compound, symmetry, method, remark, highest Γ-point phonon frequency [cm^-1]
Sn2SeTe, P4/mmm, MACE-MPA-0 (machine-learned potential), without LO-TO splitting, 81